DFT results

crystal & symmetry & case & method & remark & result & measured \\
\hline
La₄Se₃SAt₄ & Cm, #8 & - & HSE06+D3(BJ) & - & calculated min. direct gap 3.239 eV & - \\
Zn5SSe4 & R3m & - & PET-OMat-S (machine-learned potential) & without LO-TO splitting & highest-frequency Γ mode without LO–TO splitting 301 1/cm & - \\
KLaO2 & R-3m & at 2.5 GPa & DFT-PBEsol & - & lattice constant a 3.664 Å; cell length c 18.14 Å; density ρ 4.960 g cm⁻³; mean nearest-neighbour (NN) spacing 2.520 Å; shortest O–X distance (X in the first shell) 2.426 Å; maximum first-shell O–neighbour separation r_max 2.426 Å & KLaO2 (α-NaFeO2 type, R-3m) at ambient pressure: a = 3.7, c = 18.71 Å (X-ray powder diffraction), density 4.68 g/cm³ (powder, directly measured, not X-ray density) \\
Cs₂PbCl₂At₂ & I4/mmm, #139 & - & BEEF-vdW & - & hole eff. mass (directional harmonic avg.) 1.604 m₀; G_VRH 5.37 GPa; modulus of elasticity (Hill average) 14.02 GPa; elastic tensor component C11 29.54 GPa; elastic tensor component C12 8.02 GPa & - \\